Calculated properties

Fe3V3O10 (P1) / r²SCAN+U / average volume per atom: 10.3 Å³/atom
Ba9Mn2O9 (I4/mmm) / r2SCAN meta-GGA / ferromagnetic stabilization energy relative to the lowest competing magnetic order: -98.2 meV per magnetic atom